compound	space group	system	functional	remark	result
ZnPrSbO	#129	neutral V_O defect, 32 atoms per supercell	PBEsol	-	computed E_LUMO − E_HOMO 0.000 eV
ordered Cd0.375Hg0.625Te	#8	P_Te defect (site 6 of 8), on 1 of 16 sublattice sites	GAM	-	computed E_LUMO − E_HOMO 0.000 eV
FrLuS2	P63/mmc	Ca substituting for Lu, 1 in 8	HSE06	-	computed E_LUMO − E_HOMO 0.000 eV
Ga16P2GeAs11Sb2	P1	-	SG4	-	computed E_LUMO − E_HOMO 0.000 eV
Sr2LiSiO4F	#11	Pt_Li defect, on 1 of 4 sublattice sites	PBEsol	-	computed E_LUMO − E_HOMO 0.769 eV
FeSi-type RuSi	P213	Fe substituting for Si, 1 in 16	vdW-DF2	-	computed E_LUMO − E_HOMO 0.000 eV
Hg7Se2Te5	#1	Cl_Te defect (site 2 of 5), on 1 of 10 sublattice sites	HSE06	-	computed E_LUMO − E_HOMO 0.000 eV
ordered GeS0.375Te0.625	#6	neutral Ge_Te defect (site 1 of 5), 32 atoms per supercell	r2SCAN	-	computed E_LUMO − E_HOMO 0.000 eV
stannite ZnCu2GeS4	-	W_Cu defect, on 1 of 8 sublattice sites	PBEsol	doubtful: a missing or small moment may come from starting with too little spin, or none	computed E_LUMO − E_HOMO 0.000 eV
Rb2Li2ZrTe4	C2	neutral Te vacancy, 36-atom cell	DD-RSH-CAM	-	computed E_LUMO − E_HOMO 1.973 eV
WSTe	P-6m2	-	HSE06+D3(BJ)	-	computed E_LUMO − E_HOMO 0.153 eV
VGa3O7	#160	Ge_Ga defect, on 1 of 9 sublattice sites	HSE06	-	computed E_LUMO − E_HOMO 2.573 eV; total magnetization of the cell 1 Bohr magnetons; maximum spin magnetic moment on a single atom 0.943 Bohr magnetons